Computed values

r²SCAN+rVV10 gives CaTiO3 (perovskite, 8 f.u.) with 1 Ga-for-Ti and 1 Ta-for-Ti substitutions (most stable of the configurations tested, unstressed, P1 space group) (remark: not checked against measurements) an avg. bond distance for Ca of 2.461 Å, a minimum bond length around Ca of 2.296 Å, a CN_eff(Ca) of 7.6, a maximum displacement of calcium atoms from their ideal sites of 0.30 Å, an avg. bond distance for Ti of 1.954 Å and a minimum bond length around Ti of 1.887 Å.